Computed values

| Compound | Functional | Remark | Conduction band offset (film relative to the substrate) [eV] |
|---|---|---|---|
| ZnSe(100)/AlAs(100) heterojunction, fit 2 | r²SCAN+rVV10 with HSE06 band edges | this method missed its lab check | 0.25 |
| F-43m InAs(100) on F-43m CdSe(100), fit 3 | HSE06 | this method missed its lab check | -0.53 |